First-principles data

crystal  space group  case  functional  remark  net magnetization [μB per atom]  measured
WIrTiAl  F-43m  -  HISS  -  0.51  -
Fe2PdPt5  I4/mmm, No. 139  -  HSEsol  not the ground state  1.30  -
F6OsRb  R-3, No. 148  -  r2SCANh  -  0.38  -
La2MnO4  I4/mmm, No. 139  at 16 GPa  DFT (PBEsol)  -  0.00  -
copper(II) molybdate-III  -  -4.5% isotropic strain within the (010) plane  HLE17  not the ground state  0.17  -
HfCo2In  Fm-3m  -  PBEsol+SOC  -  0.26  -
BaBi2Mn2  I4/mmm, No. 139  at 0.5 GPa  BEEF-vdW  -  0.00  -
Co4Cu5  I4/mmm, No. 139  at the lattice parameters of Co4Pt5  DFT (PBEsol)  -  0.79  -
Co3LuTi2  P4/mmm, No. 123  -  DFT (PBEsol)  -  0.04  -
MnPtCu2  I4/mmm  +1.5% uniaxial strain along [110]  HSE06 hybrid DFT  -  1.13  -
GaMnRh2  Fm-3m, No. 225  +1.5% [001] uniaxial strain  r2SCAN meta-GGA  -  1.09  -
Y2NiAuC  P4/mmm  on the lattice of Y2NiCuC  optB86b-vdW  -  0.00  -
Ni3Pt  R-3m, No. 166  shear strain of +3% between the [1-100] and [0001] directions  r2SCAN meta-GGA  -  0.65  unstrained Ni0.75Pt0.25 (alloy): saturation moment per atom = 0.44 μB
Al2Fe7  P-3m1, No. 164  at 9 GPa  SCAN+rVV10  -  1.84  -
hexagonal FeInO3  P63/mmc, No. 194  at 9 GPa  DFT-LDA  not the ground state  0.53  -
CrMn2Ni  P4/mmm, No. 123  -  LAK  -  2.40  -